{"compound": "ScNi4Cu", "space_group": "F-43m, #216", "system": "neutral Sc antisite on the Cu site, 24-atom supercell", "method": "HSE03", "density of states within about 0.4 eV of the Fermi level [states/eV per atom]": 0.572}
{"compound": "Zr8Pd5Pt3Sn2Ge2Si4", "space_group": "Cm, #8", "method": "r2SCAN+rVV10", "hole mass (harmonic mean over directions) [m_e]": 0.503, "energy of mixing from Zr4Pt4SnGeSi2 and Zr4Pd4SnGeSi2 in the Pm structure [meV/atom]": -0.931}
{"compound": "HfTaW2Si2", "space_group": "Fmm2, #42", "system": "(110) surface plane, film thickness 8.7 Å", "method": "AM05", "work function [eV]": 3.78}
{"compound": "NbGa", "space_group": "I4_1/amd, #141", "method": "r²SCAN", "volume [Å³ per atom]": 16.5}
{"compound": "ScZr2Bi", "space_group": "Cmcm, #63", "system": "(001) surface plane, film thickness 8.5 Å", "method": "r2SCAN+SOC", "work function [eV]": 3.65}
{"compound": "In2BiSe", "space_group": "Fddd, #70", "method": "r²SCAN", "density of states within about 0.4 eV of the Fermi level [states/eV per atom]": 0.301}
{"compound": "In6Ga4As5P3Sb2", "space_group": "Cm, #8", "method": "GGA-PBEsol", "formation energy [eV per atom]": -0.16}
{"compound": "Hf2PdCu2", "space_group": "P4/mbm, #127", "system": "(100) surface plane, film thickness 6.8 Å", "method": "GGA-PBEsol", "density of states within about 0.2 eV of the Fermi level [states/eV per atom]": 0.913}
{"compound": "Rb2CdZn2O4", "space_group": "C2/m, #12", "method": "HSE", "calculated smallest direct gap [eV]": 2.533}
{"compound": "Ti3Pd4In2", "space_group": "P-3m1, #164", "system": "(10-10) surface plane, film thickness 3.8 Å", "method": "GGA-PBEsol", "work function [eV]": 4.16}
{"compound": "FeCuO3", "space_group": "R-3, #148", "system": "neutral Cu antisite on the Fe site, 40 atoms per supercell, pure elements as reference", "method": "r²SCAN", "remark": "not the ground state; doubtful", "formation energy [eV]": 2.70}
{"compound": "Ni3Au2In2", "space_group": "R-3m", "system": "(0001) surface, 13.3 Å film", "method": "r²SCAN", "surface energy [J/m²]": 1.19}
{"compound": "Au13Cu3", "space_group": "Amm2", "method": "GGA-PBEsol", "remark": "doubtful", "density of states within about 0.4 eV of the Fermi level [states/eV per atom]": 0.277}
{"compound": "Hf2CN", "space_group": "R3m, #160", "system": "B at the C position, 1 of 7 replaced", "method": "r²SCAN", "density of states within about 0.4 eV of the Fermi level [states/eV per atom]": 0.311}
{"compound": "Ti2IrO5", "space_group": "C2/m, #12", "method": "MACE-MPA-0 (machine-learned potential)", "volume [Å³ per atom]": 11.7}
{"compound": "CoCu2Al4", "system": "(100) film, about 12 Å thick (on the ordered crystal's own axes), with Sn for the outermost Al", "method": "HSEsol", "work function [eV]": 4.25}